{"compound": "TaMnPt2", "space_group": "#139", "method": "GGA-PBEsol", "density of states within about 0.4 eV of the Fermi level [states/eV per atom]": 0.611, "spin polarisation near the Fermi level [%]": -19.13, "largest spin moment on one atom [μB]": 2.838}
{"compound": "NiAu4Zn3", "space_group": "#123", "system": "neutral V_Au (next to 6 Au and 8 Zn), 32-atom cell", "method": "HSE", "density of states within about 0.4 eV of the Fermi level [states/eV per atom]": 0.290}
{"compound": "Fe2Co3Pd3", "space_group": "#115", "system": "Ru_Co (next to 2 Co, 4 Fe and 6 Pd), 1 in 12", "method": "r²SCAN", "density of states within about 0.4 eV of the Fermi level [states/eV per atom]": 0.650, "spin polarisation near the Fermi level [%]": -54.23, "net spin moment of the cell [μB]": 50.72, "largest spin moment on one atom [μB]": 3.359}
{"compound": "Ta6Mo5Co", "space_group": "#71", "system": "neutral V_Mo (site 3 of 3), 24-atom cell", "method": "r²SCAN", "density of states within about 0.4 eV of the Fermi level [states/eV per atom]": 0.662}
{"compound": "Sc4SbTe3", "space_group": "#12", "method": "MS-B86bl", "density of states within about 0.4 eV of the Fermi level [states/eV per atom]": 0.659}
{"compound": "Mg2LaPd", "space_group": "#63", "method": "LDA", "density of states within about 0.4 eV of the Fermi level [states/eV per atom]": 0.609}
{"compound": "TaWN2", "space_group": "P3m1", "method": "HISS", "density of states within about 0.4 eV of the Fermi level [states/eV per atom]": 0.414}
{"compound": "ordered Zr0.5Ti0.5B2", "space_group": "#191", "method": "TASK", "density of states within about 0.4 eV of the Fermi level [states/eV per atom]": 0.117}